crystal; symmetry; method; energy of mixing from BaTiO3 and BaSnO3 in the R3m structure [meV/atom]
cubic Ba2TiSnO6; Fm-3m, cubic; DFT (PBEsol); -6.990